DFT results

[HSE] monoclinic HfO2 (P21/c), La on Hf's site next to a vacancy of O, in its lowest form at each charge (remark: not checked against measurements): lowest diagonal component of the elastic dipole tensor in its principal axes, for charge state +1 and a Fermi level at the valence band edge (positive if it swells the crystal) = 6.6 eV, P2 (principal elastic dipole components ordered P1 ≤ P2 ≤ P3, positive = expansive), q = +1, EF = E_VBM = 13.3 eV, largest elastic dipole eigenvalue at charge +1, Fermi energy at the valence-band maximum (positive if the lattice expands) = 17.1 eV
[HISS + transition-state theory with r²SCAN prefactors] interstitial H in amorphous In-Ga-Zn oxide (In:Ga:Zn = 2:2:1), 168-atom sample no. 8 (remark: a learned potential made the glass; the activation energy is too high, to judge by measurements): defect diffusivity at 100 °C in charge state +1, as log10(D in cm²/s) = -15.6, defect diffusivity at 200 °C in charge state +1, as log10(D in cm²/s) = -12.6, defect diffusivity at 300 °C in charge state +1, as log10(D in cm²/s) = -10.7, defect diffusivity at 400 °C in charge state +1, as log10(D in cm²/s) = -9.4
[harmonic transition-state theory on optB88-vdW//rev-vdW-DF2] HCOOH(ads) → HCOO(ads) + H(ads) on Ru(0001) with 1.3 nm⁻² of preadsorbed hexafluoroacetylacetonate, 1.59 nm² cell, hfac: hexafluoroacetylacetonate (remark: the same calculation in rev-vdW-DF2 missed its lab check on clean surfaces' barriers; an adsorbed state may be short-lived): log10 kf(200 °C) in s⁻¹ = 9.0, log10 kf(300 °C) in s⁻¹ = 9.8, log10 kf(400 °C) in s⁻¹ = 10.3
[ωB97M-V/SMD//B3LYP-D4] aqueous-phase oxidation of Si(OH)F2-CH2SiH3 at its Si-C bond by ethaneperoxoic acid (cluster model of either SiC or SiCO), stepwise oxidation mechanism, 3 additional explicit waters, etchant concentration 1 mol/L (remark: this method missed its lab check; probably too high, as this functional overestimates saddles with a long O-O bond): free energy of activation ΔG_act (25 °C, max. rise from reactants or any prior minimum) = 123.6 kJ mol⁻¹, decadic logarithm of the Eyring–Polanyi rate per bond in s⁻¹ at 25 °C with etchant at 1 mol dm⁻³ = -8.9, decimal logarithm of the second-order Eyring rate coefficient per bond in dm³ mol⁻¹ s⁻¹ at 25 °C and infinite dilution = -8.9
[r²SCAN+rVV10 with HSE06 band edges] orthorhombic Sb2Se3 (Pnma), Bi on Se's site, on the 4c site with 3 Sb neighbours at a mean 2.87 Å, in the growth that favours it most, with chemical potentials relative to the elements of -0.37 eV for Bi and -0.48 eV for Se (remark: a lower state may be missing; not checked against measurements): charge-state +1 formation energy (EF at the VB maximum) = 0.40 eV, charge-state 0 formation energy (EF at the VB maximum) = 1.31 eV, formation energy for EF in the middle of the band gap = 1.10 eV
[ωB97M-V/SMD//B3LYP-D4] the intermediate in the aqueous cleavage of the Si-O bond of Si(OSiH3)F2-OSiH3 (a cluster model of SiO2) by OH⁻, no further explicit waters, etchant at 1 mol/L, associative path; at this point: adduct: Si-O WBO (bond to leaving group) = 0.66, charge of the central Si in Knizia's intrinsic atomic orbital scheme = 1.94 e, IAO atomic charge on the departing O atom = -1.03 e
[HSE06 on r²SCAN+rVV10 geometries] ZB AlN containing 37.5% magnesium and 12.5% tungsten (cation basis), σ = 0, single SQS configuration, Al24Mg18W6N48 (remark: not checked against measurements): energy relative to the wurtzite-type (B4) structure = 3.5 meV per formula unit
[RPBE] diffusion of the N vacancy along the Σ3 (112)[1-10] symmetric tilt grain boundary in rock-salt TiN (remark: not checked against measurements): segregation energy relative to the same defect in bulk TiN (negative = favourable) = -0.35 eV